Compound, Space group, Theory, Volume [Å³/atom]
Ni₃PtGeSi₃, "Pm, monoclinic", SevenNet-l3i5 (machine-learned potential), 13.3